DFT results

When the HgGa₂SiP₄(110) surface (Pmn2₁, orthorhombic) is calculated with r2SCAN meta-GGA, the specific surface energy is 0.59 J/m^2.